Calculations on VLuGe in I4/mmm, No. 139 with DFT (PBE) yield a formation energy of -0.51 eV/atom.
With r2SCAN+rVV10, we obtain for UO2Cl in Cmmm a largest atomic moment of 0.89 μB, a magnetisation of 0.00 T and a lead of parallel spins over the best other order of -12 meV per magnetic atom.
With r2SCAN meta-GGA, we obtain for Ir3FeZr8 in C222, No. 21 a largest atomic moment of 1.74 μB, a magnetisation of 0.00 T, a size of the spin polarisation at Fermi level of 0.0 % and a lead of parallel spins over the best other order of -19 meV per magnetic atom.
With r2SCAN meta-GGA, we obtain for Re4As6S3 in R3m, No. 160 a volume of 18.8 Å³/atom.
Calculations on nickel arsenide sulfide (NiAsS) in P213, No. 198 with DFT (PBE) yield a calculated band gap of 0.00 eV.
With r2SCAN meta-GGA, we obtain for AlLiRb2F6 in P-3m1, No. 164 a calculated least direct gap of 8.14 eV.
With r2SCAN+U, we obtain for Ba2Ge2VO7Cl in P4bm a shear modulus of 43.5 GPa and a Young's modulus of 112 GPa.
Calculations on MnCuLa2O6 in P-1, No. 2 with r2SCAN+rVV10 yield a calculated band gap of 0.09 eV.